First-principles data

When LiBaP [P63/mmc] (temperature: 600, doping: 20) is calculated with r2SCAN meta-GGA, the p-type power factor along the optimal axis relative to the polycrystalline average is 1.07.
We ran r2SCAN meta-GGA on Na3As-type Li3P (temperature: 600, doping: 20) and found that its p-type power factor along the optimal axis relative to the polycrystalline average is 1.35.